crystal	symmetry	case	method	remark	result	experimental value
FePtNi3	Imm2	using the FeCoNi3 cell parameters	r2SCAN meta-GGA	-	total magnetic moment per atom 1.06 Bohr magnetons per atom	-
EuPtAs2	Cmcm	-	PET-OMat-S (machine-learned potential)	-	lowest Γ-point phonon frequency excluding acoustic modes (imaginary reported as negative) 42.33 cm-1	-
Co2NiCu2	C2/m	-2% uniaxial strain along [010]	PET-OMat-S (machine-learned potential)	-	average volume per atom 11.1 Å^3/atom	-
LaCN2Cl	P2_1/m	(001) plane strained biaxially by -1.2%	revTPSS	doubtful	directionally averaged hole effective mass (harmonic mean) 0.906 mₑ	-
Hf4GaO8	F-43m	-	r2SCAN meta-GGA	-	average volume per atom 15.0 Å^3/atom	-
SrMoO4	I4/mcm	-	r2SCAN meta-GGA	-	density 4.704 g/cc; mean NN distance 1.921 Å; lattice parameter a 5.785 Å; c-axis length 10.45 Å; avg. NN distance at the Sr site (2 neighbors) 2.611 Å	SrMoO4 (scheelite, I41/a): density = 4.662 g/cm³
Bi2RuTiO6	C2/m	at 8 GPa	WC	-	N(E) within ~0.2 eV of E_F 0.330 states/eV per atom	-
HfNb2WC3	R3m	at 3 GPa	revTPSS	-	N(E) within ~0.2 eV of E_F 0.409 states/eV per atom	-
ZrMo2SnSe8	P2/m	-	r2SCAN meta-GGA	-	computed VBM–CBM gap 0.00 eV	-
HfTiO4	Pm	-	DFT (PBEsol)	-	avg. NN distance at the Ti site (7 neighbors) 2.056 Å	-
Ag7Cu	Fm-3m	-	DFT-LDA	-	average volume per atom 15.6 Å^3/atom	-
Hf2N2Se	P6_3/mmc	(0001) plane strained biaxially by +1.6%	HSE06 hybrid DFT	-	computed smallest direct gap 2.675 eV	-
C2H6N10O2	P-1	at 1.5 GPa	HSE06+D3	-	computed VBM–CBM gap 4.50 eV	-
Na2CdCl4	C2/m	-	DFT (PBEsol)	-	density 3.047 g/cc; mean NN distance 2.655 Å; lattice parameter a 13.03 Å; cell parameter along the b axis 3.774 Å; c-axis length 7.959 Å; ∠(a, c) of the conventional cell 123.3 degrees	-
ZrTi3B2	P-1	+1.5% biaxial strain in the (100) plane	DFT (PBEsol)	-	average volume per atom 13.9 Å^3/atom	-
Pt5SSe8Te	P3m1	(0001) plane strained biaxially by +2%	r2SCAN meta-GGA	-	N(E) within ~0.4 eV of E_F 0.283 states/eV per atom	-
Sr2SnO4	Cmce	-	DFT-LDA	doubtful: it includes the strain energy of another functional's geometry	enthalpy of formation -2.75 eV/atom	-
SrGaTaSe5	C2/c	-	MACE-MPA-0 (machine-learned potential)	-	lowest Γ-point phonon frequency excluding acoustic modes (imaginary reported as negative) -34.88 cm-1	-
Ti4NiGaN2	P-6m2	-1.5% uniaxial strain along [1-100]	mTASK	-	N(E) within ~0.2 eV of E_F 0.566 states/eV per atom	-
C4Cl3CoO4Pb	R3	using the C4Cl3CoO4Ge cell parameters	r2SCAN+D3(BJ)	-	effective mass of electrons 2.07 mₑ	-
Ta2CoZn	P4/mmm	-	HSE06 hybrid DFT	-	average volume per atom 14.9 Å^3/atom	-
chalcopyrite ZnSnAs2	-	+0.8% uniaxial deformation along [110]	HSE06 hybrid DFT	-	lattice parameter a 5.904 Å; c-axis length 11.73 Å; density 5.423 g/cc; mean NN distance 2.517 Å; shortest Zn–neighbor distance in the first coordination shell 2.484 Å; maximum distance from Zn to its first-shell neighbors 2.491 Å	unstrained ZnSnAs2 (chalcopyrite, I-42d): a = 5.851, c = 11.704 Å (298 K), density = 5.53 g/cm³ (pycnometric)
Rb2Ge3Te5	C2/m	-	DFT (PBEsol)	-	lowest Γ-point phonon frequency excluding acoustic modes (imaginary reported as negative) 22.15 cm-1	-
Fe4Cd3Ge	P4/mmm	-	DFT (PBEsol)	-	average volume per atom 14.3 Å^3/atom	-